Calculated properties

| compound | space group | theory | remark | formation enthalpy [eV/atom] | lab value |
|---|---|---|---|---|---|
| Pd2SiGe | Pmc21 | PET-OMAD-S (machine-learned potential) | - | -0.56 | - |
| spinel Ni2GeO4 | - | PBE | - | -1.11 | - |
| Pb3MgNb2O9 | P-3m1 | PBE | - | -2.07 | - |
| Co2NiRuSi8 | I4/mmm, tetragonal | PET-OMat-S (machine-learned potential) | - | -0.39 | - |
| Zn2SiO4 | Pbam, orthorhombic | SevenNet-0 (machine-learned potential) | - | -1.88 | Zn2SiO4 (R-3): formation enthalpy -1636.7 kJ/mol (298 K) |
| Se3S5 | I4/mmm | PET-OMat-S (machine-learned potential) | - | 0.44 | - |
| Sc3GaO6 | R3, rhombohedral | PBE | - | -3.07 | - |
| ordered Si0.125Ge0.875 | R3, rhombohedral | PBE | - | 0.16 | - |
| ordered PdTe0.75S1.25 | R3, rhombohedral | r²SCAN | doubtful: it includes the strain energy of another functional's geometry | -0.26 | - |
| TiNbO4 | Cmmm, orthorhombic | PBEsol | - | -2.89 | - |
| Al4GeO8 | C2/m, monoclinic | PBEsol | - | -2.74 | - |
| Fe3CoNi4B4 | Amm2, orthorhombic | LAK | doubtful: it includes the strain energy of another functional's geometry | -0.11 | - |
| PtGe2 | Pnnm, orthorhombic | PET-OMat-S (machine-learned potential) | - | -0.35 | - |
| SnSSe | Cm, monoclinic | PET-OMat-S+D3(BJ) (machine-learned potential) | - | -0.46 | - |
| SnIrO4 | I41md, tetragonal | PBE | doubtful: it includes the strain energy of another functional's geometry | -1.05 | - |
| ordered Cd0.2Zn0.8Se | I-4m2, tetragonal | PET-MAD-S 1.6 (machine-learned potential) | - | -0.84 | - |
| Cd2SnSiO6 | R3, rhombohedral | PBE | - | -1.60 | - |
| AsP3 | Cm, monoclinic | LDA | doubtful: it includes the strain energy of another functional's geometry | 0.04 | - |
| NbH | I4/mmm, tetragonal | PBE | doubtful: it includes the strain energy of another functional's geometry | -0.11 | - |
| Ga3Al3Sb5P | Cm, monoclinic | r²SCAN | doubtful: it includes the strain energy of another functional's geometry | -0.26 | - |
| Ru4CoNiAl6 | Cmmm, orthorhombic | PBEsol | - | -0.66 | - |
| Cd2Hg2SeTe3 | Cm, monoclinic | SCAN | doubtful: it includes the strain energy of another functional's geometry | -0.33 | - |
| In2AlGaO6 | R3, rhombohedral | PBEsol | - | -2.14 | - |
| HfMoCN | P3m1, trigonal | PBEsol | - | -0.70 | - |